| formula | symmetry | case | experiment | functional | remark | magnetic moment [μB/atom] |
|---|---|---|---|---|---|---|
| monoclinic Hf₃VSe₆Te₂ | Pm | isolated sheet, 2 layers thick | - | r²SCAN+D3(BJ) | - | 0.1 |
| RuFeIr3 | C2/m | - | - | HSE | - | 0.7 |
| Eu2PBr | R-3m | (10-10) surface, 4.9 Å film | - | GGA-PBEsol | - | 3.5 |
| Rb2NiBr5 | I4mm | (100) surface, 11.1 Å film | - | HISS | - | 0.1 |
| rhombohedral LiTl₂TiCl₆ (101̄0) surface | R3̄ | t_film = 4.0 Å | - | HSE | - | 0.1 |
| rhombohedral V₃Cr₃Ge₂ (101̄0) surface | R32 | t_film = 5.6 Å | - | GGA-PBEsol | doubtful | 0.0 |
| HfFe5 | F-43m | - | - | HSE | - | 2.0 |
| orthorhombic Cr₂Se₂ClI | Pmm2 | isolated sheet, 2 layers thick | - | rVV10 | - | 1.0 |
| trigonal Cs₂SrMnBr₆ (101̄0) surface | P3̄m1 | t_film = 13.3 Å | - | WC | - | 0.5 |
| cubic CrFe₄Rh | F4̄3m | - | - | GGA-PBEsol | doubtful | 0.9 |
| tetragonal Ti₂MoMn₃ (1 1 0) surface | P4/mmm | t_film = 8.3 Å | - | r²SCAN | doubtful | 0.7 |
| Li2NbVSe4 | P-6m2 | (11-20) surface, 8.6 Å film | - | HSE | doubtful | 0.0 |
| Ni3In | Pm-3m | - | - | GGA-PBEsol | - | 0.2 |
| trigonal Tl₂LiMnH₆ | P3̄m1 | - | - | HSE | - | 0.2 |
| tetragonal ScFeSi (1 0 0) surface | P4/nmm | t_film = 9.7 Å | - | rMS-RPBEl | - | 0.2 |
| tetragonal Fe₂Co₂Ni (1 0 0) surface | I4mm | t_film = 4.9 Å | - | r²SCAN | - | 2.1 |
| tetragonal FeNi₆Al | P4/mmm | - | - | LDA | - | 0.7 |
| rhombohedral perovskite LaMnO₃ | - | - | - | HSE | - | 0.8 |
| orthorhombic YFeO3 | Pnma | (001) surface, 5.1 Å film | - | HSE | doubtful: the run may have ended in a false, metastable or unconverged electronic or spin state | 0.6 |
| VPt3S2Se6 | Pm | sheet, 1 layer | - | rVV10 | - | 0.1 |
| orthorhombic FePd₃Cu | Cmcm | - | - | MS-B86bl | - | 0.8 |
| tetragonal Sc₅CoNi₄ (1 1 0) surface | P4/mmm | t_film = 8.8 Å | - | r²SCAN | - | 0.0 |
| NbRu2Fe | P4/mmm | - | - | LDA | - | 1.0 |
| orthorhombic MnNi₅ (0 1 0) surface | Cmmm | t_film = 10.5 Å | - | r²SCAN | - | 1.2 |
| Ta₂Nb | - | slab cut parallel to the (101̄0) plane, ~12 Å thick ({211} of the parent cubic lattice), outermost Ta replaced by V | - | GGA-PBEsol | - | 0.4 |
| cubic WCrFeAl (1 1 0) surface | F4̄3m | t_film = 6.2 Å | - | HSEsol | - | 1.2 |
| orthorhombic MnFe₅PtCo | Amm2 | - | - | r²SCAN | - | 2.5 |
| PdNiF6 | R-3 | - | saturation moment per atom 0.177 μB (LiSbF6 type, 4.2 K, magnetization vs 1/H) | TASK | - | 0.3 |
| trigonal Mo₃MnAl₂C₂ (112̄0) surface | P3m1 | t_film = 7.4 Å | - | r²SCAN | - | 0.4 |
| Cr3Fe | R-3m | (0001) surface, 6.4 Å film | - | GGA-PBEsol | - | 0.4 |
| Cs2KMoBrCl5 | I4mm | - | - | r²SCAN | - | 0.3 |
| cubic Nb₃CoC₄ | Pm3̄m | - | - | GGA-PBEsol | - | 0.0 |